Simulation summary

Task: estimate the HSE06 ΔSCF on r2SCAN+rVV10 geometries result for a C atom (in C4F6; bonded to 2 F and C, and to C of the surface) of reacted hexafluorobutadiene (turned into C5H3F6 (with CH3 from the slab, on Si)) on (101)-oriented α-cristobalite SiO₂ with 4.9 × 10¹⁴ surface Si-CH₃ groups/cm² (adsorption density 0.61 nm⁻²) (remark: not checked against measurements; other products may be lower).
Answer: C 1s core-level shift with respect to C bound to 2 F and another C in gaseous C₄F₆ -1.31 eV